Calculated properties

When the reaction SiF3N(CH3)2* → N(CH3)2* + SiF3* on Mo/Si-terminated tetragonal MoSi2(110) is calculated with harmonic transition-state theory on RPBE//rev-vdW-DF2 (remark: DFT didn't follow the whole path; the reactant is unbound in this method, so this means little), the log10 of the forward rate constant in s⁻¹ (200 °C) is 5.8, the log10 of the forward rate constant in s⁻¹ (300 °C) is 6.9 and the log10 of the forward rate constant in s⁻¹ (400 °C) is 7.6. When P on Si's site next to Sc on Si's site in 4H-SiC (P63mc) (4H polytype, charge +1, C1 symmetry) is calculated with PBEsol at r2SCAN's lattice, the mean distance from P to 2 C neighbours (for the defect's P) is 1.781 Å. We ran DFT-r2SCAN on an In atom (bonded to 5 O at 2.04 to 2.25 Å) in indium gallium oxide (amorphous, 1 In per 2 Ga) (defect-free, quenched sample 6) (remark: such values missed their lab check, which had only other elements; a learned potential made the glass) and found that its quadrupole coupling C_Q of ¹¹⁵In is -228 MHz and its field-gradient asymmetry η is 0.58. When a C atom (in C9H24N3Zr; bonded to 3 H and N; one of 3 alike) of the adsorbed product of the step O-H* + Zr(NEtMe)4 → O-Zr(NEtMe)3* + HNEtMe on am-Ta2O5 with a surface OH concentration of 4.7 per nm² (coverage 0.79 per nm²) is calculated with PBEsol ΔSCF on r2SCAN+rVV10 geometries (remark: not checked against measurements; one small patch, and a learned potential made the glass; the surface is metastable, as it has a lower form; the product may have lower forms), the core-level C 1s binding-energy shift (relative to C bonded to 3 H and N in gaseous Zr(NEtMe)4, a mean over 4 such atoms) is -0.57 eV. When substitutional sulfur on the nitrogen site complexed with a boron monovacancy in BN (boron nitride) (F-43m) (in its lowest form at each charge) is calculated with DD-r2SCAN (remark: not checked against measurements), the transition level above valence band (-1/-2) is 3.76 eV, the pressure coefficient of the transition level's height above the valence band (-1/-2) is 17 meV/GPa and the pressure coefficient of the transition level's depth below the conduction band (-1/-2) is -14 meV/GPa. We ran ωB97X-D3(BJ) on the gas-phase silylation Co(EtCp)2 + SiH4 → Co(EtCp)(SiH3) + EtCpH (EtCpH: 1-ethylcyclopentadiene) and found that its activation entropy at 298 K and 1 bar (from separated reactants, quartet path) is -117.4 J/(mol K) and its zero-point contribution to the activation enthalpy (from separated reactants, quartet path) is -4.0 kJ/mol. We ran DFT-r2SCAN on an O atom (neighbours Ga at 1.85 Å (which has 4 O), Ga at 1.87 Å (3 O), Ga at 1.92 Å (4 O); 2.62 Å from the defect) at an O vacancy holding two H (charge 0; as two H on metals; the missing O was bonded to 3 Ga; nearest metals Ga at 1.9 Å, Ga at 2.0 Å, Ga at 2.1 Å, Ga at 3.7 Å and Ga at 3.9 Å) in indium gallium oxide (amorphous, 1 In per 5 Ga) (remark: not checked against measurements; a learned potential made the glass; with the core hole its sign may differ) and found that its initial-state O 1s binding-energy shift (relative to its element's mean in the defect-free film) is 0.46 eV and its initial-state O 1s binding-energy shift (relative to the same atom without the defect) is -0.21 eV. When an O atom (bonded to 2 In and 1 Ga; 2.82 Å from the defect) at an O vacancy holding one H (charge -1; as H on metal; the missing O was bonded to 3 Ga; nearest metals Ga at 1.7 Å, Ga at 2.0 Å, Ga at 2.2 Å, Ga at 3.0 Å and Zn at 3.3 Å) in a-InGaZnO4 (cooling rate 3 K/ps) is calculated with HSE06 on r2SCAN geometries (remark: such values missed their lab check; a learned potential made the glass; metals trap two of the electrons, and in HSE06 such forms are almost never as stable as charge +1), the quadrupole coupling C_Q of ¹⁷O is -4.57 MHz. When CdSe (cadmium(II) selenide) (F-43m) (in tension along [110], other stresses relaxed) is calculated with DFT-PBEsol, the true tensile stress (at 1% tensile strain) is 0.44 GPa, the true tensile stress (at 2.5% tensile strain) is 1.09 GPa, the true tensile stress (at 5% tensile strain) is 2.09 GPa, the true tensile stress (at 7.5% tensile strain) is 3.01 GPa, the true tensile stress (at 10% tensile strain) is 3.82 GPa and the true tensile stress (at 12.5% tensile strain) is 4.49 GPa. We ran r2SCAN+rVV10 on the etch step *TaBr + *Br → TaBr2(g) (the Ta is an adatom, and takes Br from the terrace) on Ta(110) with 0.8 Br/nm² on the terrace (1.23 nm² cell) (remark: not checked against measurements) and found that its activation barrier is 0.69 eV and its reverse barrier (from the adsorbed products) is 0.35 eV. We ran LAK on r2SCAN geometries on an O atom (bonded to 2 In and 2 Zn; 2.62 Å from the defect) at interstitial H (charge -1; as H on metal; nearest metals Zn at 1.9 Å, In at 2.0 Å, Zn at 2.1 Å, Zn at 2.8 Å and In at 3.3 Å) in indium zinc oxide (amorphous, 2 In per 1 Zn) (remark: such values missed their lab check; a learned potential made the glass; usually not the lowest form at this charge) and found that its quadrupole coupling C_Q of ¹⁷O is 2.28 MHz. When o-ZrO2 (Pca2₁, polar) with 1.56% of O sites vacant and uncompensated ((111) film at 0% biaxial strain, Zr32O63 cell, uniform polarization reversal with oxygen crossing the cation planes, through Pbcm) is calculated with r2SCAN+rVV10, the volume per cation site (at the transition state) is 33.15 Å³ and the theoretical band gap (at the transition state) is 2.0 eV. We ran r2SCAN+rVV10//rev-vdW-DF2 on H2 on Br-precovered Mo(321) (7.2 Br/nm²) (1.11 nm² cell) (remark: the same calculation in rev-vdW-DF2 missed its lab check on clean surfaces) and found that its adsorption energy (negative if bound) is -0.34 eV. When initially bare α-quartz SiO2(0001), closed by siloxane bridges, after replacing 2.8 O per nm² by 2 Cl each (1.44 nm² cell) is calculated with r2SCAN+rVV10 (remark: a rebuilt layer, which a real surface needn't reach), the mean Bader charge (added Cl bonded to 1 Si) is -0.78 e and the mean Cl-Si bond length (added Cl bonded to 1 Si) is 2.018 Å. We ran DFT-r2SCAN on an O atom (bonded to 2 In and 1 Ga at 1.85 to 2.10 Å) in amorphous In-Ga-Zn-O (In:Ga:Zn = 3:2:1) (defect-free, quenched sample 4) (remark: such values missed their lab check; a learned potential made the glass) and found that its quadrupole coupling C_Q of ¹⁷O is 5.84 MHz and its field-gradient asymmetry η is 0.47. We ran ωB97X-D3(BJ) on the entrance-channel complex of the gas-phase MoCl5 + SiH3OH → Mo(OSiH3)Cl4 + HCl reaction (doublet; second reactant: a molecular model of a lone silanol, in its smallest model; surface modeled: silica) and found that its Mo-Cl distance (bond that the reaction breaks) is 2.30 Å, its Mo-Cl Mayer bond order (bond that the reaction breaks) is 1.06, its H-O distance (bond that the reaction breaks) is 0.97 Å, its H-O Mayer bond order (bond that the reaction breaks) is 0.91, its Mo-O distance (bond that the reaction forms) is 2.27 Å and its Mo-O Mayer bond order (bond that the reaction forms) is 0.30.